First-principles data

polar orthorhombic hafnia (Pca21), (O_i + Zr_Hf) complex, charge +1, spin 1/2, about C1 symmetry, nucleus: O with 1 O at 1.31 Å, 1 Hf at 2.14 Å and 1 Zr at 2.20 Å, part of the defect and with the most spin by DD-PBE0 on HSE06 geometries (remark: this charge is never the stable one; the electron may be partly the host's own) -> a_iso(¹⁷O) -39.7 MHz, ¹⁷O dipolar hyperfine coupling T (A∥ = a_iso + 2T) -87.7 MHz, net spin within the atom's Voronoi cell 0.482 electrons